First-principles data

According to r²SCAN+rVV10 with HSE06 band edges, V on Mg's site in Mg4ZnSe5 (R3m) (site 3a at 0 0 0.4, in the growth that favours it most) has a formation energy at the VBM for charge state +3 of -0.30 eV, a formation energy at the VBM for charge state +2 of -0.64 eV, a formation energy at the VBM for charge state +1 of -0.60 eV, a formation energy at the VBM for charge state 0 of 1.22 eV and a formation energy at the VBM for charge state -1 of 4.74 eV. According to r²SCAN+rVV10 with HSE06 band edges, Cd vacancy in CdIn4As4Se (R3m) (remark: further charges may be stable) has a number of singly occupied orbitals in the -1 charge state of 1 and a number of singly occupied orbitals in the -2 charge state of 0.00. According to r²SCAN+rVV10 with HSE06 band edges, the point defect V(Al) in GaAl3Sb4 (gallium aluminum antimonide) (P-43m, cubic) (in the growth that favours it most) has a formation energy at the VBM for charge state +1 of 2.55 eV, a formation energy at the VBM for charge state 0 of 2.75 eV, a formation energy at the VBM for charge state -1 of 3.04 eV, a formation energy at the VBM for charge state -2 of 3.60 eV and a formation energy at the VBM for charge state -3 of 4.42 eV. At the r²SCAN+rVV10 level, the neutral point defect V(Te) in rock-salt tin(II) telluride (Fm-3m, cubic) (Te-rich) shows an unrelaxed defect formation energy of 2.70 eV and a total moment difference (final − initial) of 0.0 μ_B. According to r²SCAN+rVV10 with HSE06 band edges, the point defect Se(i) in BaIn2Se4 (barium indium selenide) (Fddd, orthorhombic) has a PL FWHM (300 K, hole capture, initial charge -2) of 0.37 eV. At the r²SCAN+rVV10 with HSE06 band edges level, F on Te's site in Ag2HgSnTe2S2 (C2) (in the growth that favours it most) shows a formation energy at the VBM for charge state +1 of 0.54 eV, a formation energy at the VBM for charge state 0 of 1.19 eV and a formation energy at the VBM for charge state -1 of 2.27 eV. At the r²SCAN with HSE06 band edges level, the point defect F(Se) in Ag1 La3 Se7 Si1 (P63, hexagonal) (site 2b at 1/3 2/3 0.24, in the growth that favours it most) shows a formation energy at the VBM for charge state +1 of 0.02 eV and a formation energy at the VBM for charge state -1 of 3.72 eV. At the DFT (r2SCAN) level, a nearest-neighbor Y(Sn)–Na(Sn) pair in α-tin monoxide (P4/nmm, tetragonal) shows an E(d = 4.94 Å) − E(nearest pair) for q = 0 (lowest found) of 0.02 eV. At the DFT (r2SCAN) level, the (10-10) face of La3AgSnS7 (lanthanum silver tin sulfide) (P63, hexagonal) (outermost layer half a plane of Ag, subsurface 2 S, from the bulk band edges) shows a valence band maximum below the vacuum level of 5.22 eV. At the r²SCAN+rVV10 level, sodium hexabromoplatinate(IV) (R-3, rhombohedral) shows a calculated minimum direct energy gap of 1.91 eV and a calculated band gap with SOC of 1.83 eV. According to DFT (r2SCAN), the (10-11) surface of YbMo6Se8 (R-3) (ending in half a plane of Yb over Se) has a vacuum work function of 4.82 eV. According to DFT (r2SCAN), the (100) face of As1 Be2 P3 Sn2 (C2, monoclinic) (outermost layer half a plane of P, subsurface BeSn, from the bulk band edges) has a valence band maximum below the vacuum level of 5.41 eV. At the hybrid DFT (HSE06) level, a nearest-neighbor V(In)–Si(Ga) pair in CuAu-type InGaAs2 (an ordered alloy) (remark: Si_Ga–v_In(-2) can rearrange into a lower defect; Si_Ga–v_In can rearrange into a lower defect; v_In can rearrange into a lower defect) shows an association energy (positive = bound) for Fermi level at the conduction band minimum of 0.81 eV. According to r²SCAN with HSE06 band edges, barium hexafluoroplumbate (R-3, rhombohedral) (remark: only lower bounds) has an n-type Fermi-level limit below the conduction band edge of 0.96 eV. At the r²SCAN+rVV10 level, the neutral point defect V(C) in copper(I) dicyanamide (Cmcm, orthorhombic) (C-rich) shows a total moment difference (final − initial) of 0.0 μ_B. According to DFT (r2SCAN), the (110) face of GaAl3N4 (gallium aluminum nitride) (Pmn21, orthorhombic) (outermost layer GaN, subsurface AlN) has a calculated E_gap at the surface of 3.31 eV. According to DFT (r2SCAN), the (110) face of La2Pd3Al5 intermetallic (Ibam, orthorhombic) (outermost layer half a plane of La, subsurface Pd and, on the other side, outermost layer half a plane of La, subsurface PdAl) has a mean surface excess energy per unit area of 1.40 J m-2 and a mean surface stress (fxx + fyy)/2 (tension positive) of 0.7 N/m. According to DFT (r2SCAN), the (110) face of Mn2FeB2 (manganese iron boride) (P4/mbm, tetragonal) (outermost layer B, subsurface Mn2B2) has a vacuum work function of 5.17 eV. At the DFT (r2SCAN) level, the (11-2) face of B3 Be2 K1 O7 (C2/c, monoclinic) (outermost layer KBeO, subsurface Be) shows a surface energy per unit area of 0.61 J m-2. According to r²SCAN+rVV10 with HSE06 band edges, interstitial Co in zinc-blende GaSb (F-43m) (in the growth that favours it most) (remark: further charges may be stable) has a formation energy with the Fermi level at midgap of 2.32 eV. At the DFT (r2SCAN) level, LaRh2B2C (I4/mmm) shows a formation energy per atom of -0.67 eV per atom. At the DFT (r2SCAN) level, the neutral point defect V(Zr) in Hf3ZrO8 (hafnium zirconium oxide) (P1, triclinic) (Zr-rich) shows a ΔEf of 15.83 eV. At the r²SCAN with HSE06 band edges level, the point defect F(i) in CdPdF6 (cadmium palladium fluoride) (R-3, rhombohedral) (in the growth that favours it most) shows a formation energy with the Fermi level at midgap of 1.94 eV. At the r²SCAN+rVV10 level, an isolated Mn solute atom in NiBi3 intermetallic (Pnma, orthorhombic) (remark: it replaces Bi) shows a solution energy at the solubility limit of 0.92 eV, a change in volume on solute incorporation of -4.4 Å³ per solute atom and an impurity moment μ_imp of 4.2 μ_B. At the r²SCAN with HSE06 band edges level, the point defect V(O) in PZT 75/25 (Cm, monoclinic) (site 2a at 0.2 0 0.1) (remark: further charges may be stable; The perfect crystal gains by a distortion that a defect or a carrier set off in another calculation, so it is probably unstable at 0 K, and these numbers are for the undistorted form) shows a PL FWHM (300 K, hole capture, initial charge 0) of 0.50 eV. At the r²SCAN+U+rVV10 level, Mn3FeCl8 (manganese iron chloride) (C2/m, monoclinic) shows an exfoliation energy per unit area of 12.6 meV/Å², an exfoliation energy of 49 meV atom⁻¹, a monolayer ionization potential of 7.24 eV and an electron affinity of the monolayer of 4.15 eV. At the hybrid DFT (HSE06) level, the (100) face of Ba2ZnS3 (barium zinc sulfide) (Pnma, orthorhombic) (outermost layer Zn, subsurface S, from the bulk band edges) shows a conduction band minimum below the vacuum level of 2.56 eV. At the DFT (r2SCAN) level, the (012) face of double perovskite BaYCo2O5 (Pmma, orthorhombic) (outermost layer half a plane of O, subsurface 2 O, 2 O, Co, Ba2Y2Co2, Co, 2 O, 2 O, 2 O and 2 O) shows a surface energy per unit area of 0.90 J m-2. At the hybrid DFT (HSE06) level, the point defect Sc(Mg) in magnesium selenite (Pnma, orthorhombic) shows a (1+/1-) level relative to the valence band maximum of 3.53 eV and a (1+/1-) level's depth below the conduction band minimum of 2.09 eV. According to hybrid DFT (HSE06), the point defect Tl(Pb) in B1 lead selenide has a (0/1-) level relative to the valence band maximum of 0.00 eV and a (0/1-) level's depth below the conduction band minimum of 0.72 eV. According to r²SCAN+rVV10 with HSE06 band edges, the point defect V(S) in tungstenite (tungsten disulfide) (P63/mmc, hexagonal) has a number of singly occupied orbitals in the 0 charge state of 0.00 and a number of singly occupied orbitals in the -1 charge state of 1. According to DFT (r2SCAN), the (001) face of Sr5Ag2Zn intermetallic (I4/mcm, tetragonal) (outermost layer Zn, subsurface 2 Sr) has a vacuum work function of 3.18 eV.